Formula  Symmetry  Functional  Volume [Å³ per atom]
WNbGe2Si2  P4mm, No. 99  r2SCAN  14.8
Ga3InBAs5  R3m, No. 160  PBEsol  21.9